Calculated properties

| Compound | Space group | Theory | Result |
|---|---|---|---|
| Ba1 In2 Mg5 Te1 | I4/mmm | r2SCAN+rVV10 | formation enthalpy -0.5 eV per atom |
| RbBa2Nb3O10 | P4/mmm | r²SCAN | density ρ 5.39 g/cc; energy relative to competing phases 0 meV per atom; E_coh 6.33 eV per atom |